DD-RSH-CAM predicts that an As interstitial defect in zinc-blende cadmium sulfide [#216] has a distance from the As atom to its nearest neighbour, S (charge +1) of 2.29 Å and a distance from the As atom to its nearest neighbour, S (charge 0) of 2.19 Å.